DFT results

Ga3PO7 in R3m, rhombohedral; BEEF-vdW; calculated band gap 3.11 eV
AlInO3 in R3c, rhombohedral; PBEsol; hole mass (harmonic mean over directions) 2.681 m_e; shear modulus (Hill average) 101.8 GPa; Young's modulus (Hill average) 257.3 GPa; elastic constant C11 376.3 GPa; elastic constant C12 155.3 GPa
CuV in P4/mmm, tetragonal; HSE06; calculated band gap 0.00 eV
Ag2Cu3Sr in P6/mmm, hexagonal; SevenNet-0 (machine-learned potential); energy of formation -0.07 eV/atom
GaTl2LiF6 in P-3m1, trigonal; WC (remark: doubtful: it includes the strain energy of another functional's geometry); energy of formation -2.31 eV/atom
SrBa2O3 in Immm, orthorhombic; LDA (remark: doubtful); hole mass (harmonic mean over directions) 0.886 m_e
MoSTe in Cm, monoclinic, -1.5% uniaxial strain along [010]; PET-OMat-S+D3(BJ) (machine-learned potential); energy relative to the unstrained cell 2.183 meV/atom; uniaxial stress, positive in tension -2.280 GPa
NiMgP in P4/nmm, tetragonal; OFR2; energy of formation -0.61 eV/atom
Al3Pd2CuZr3 in P-62m, hexagonal; SevenNet-0 (machine-learned potential) (remark: doubtful: it relaxed to a cell whose proportions differ from the given one's by over 8%); bulk modulus 128 GPa
Ca4Pt2FeNiN2 in I4/mmm, -0.8% biaxial strain in the (001) plane; r2SCAN+rVV10; net moment 0.23 μB/atom
ThOHI in R-3m, rhombohedral; RS-DDH; calculated band gap 4.14 eV
Ga3Sb3Te4Se2 in P-1, triclinic, on the lattice of Ga3Bi3Te4Se2; PET-OMAD-S (machine-learned potential) (remark: without LO-TO splitting); top optical phonon 140 cm-1